Computed values

Calculations on wurtzite-derived Mg2SbN3 (element: N) with r2SCAN, initial state alone yield an average nitrogen 1s XPS binding energy (initial-state estimate) of 394.16 eV and a largest initial-state N 1s core-level shift between any two sites of 1.06 eV.